1. otherwise chlorine-covered germanium (001)-(2×1) surface, reaction PH3(g) → PH2* + H* (dissociative adsorption) at the two atoms of one dimer (bare Ge and bare Ge), periodic surface cell, 2.56 nm²: transition-state theory on HSE06-D3(BJ)//r²SCAN+rVV10 with a ωB97M-V cluster correction (remark: r2SCAN+rVV10 missed its lab check on barriers) log10 of the rate of crossing the barrier in s⁻¹ (from the gas at 1 Torr, per free site, 500 °C) 2.6, log10 of the rate constant of crossing the barrier in s⁻¹ (from the adsorbed state, 300 °C) 0.8, log10 of the rate constant of crossing the barrier in s⁻¹ (from the adsorbed state, 400 °C) 2.5, log10 of the rate constant of crossing the barrier in s⁻¹ (from the adsorbed state, 500 °C) 3.8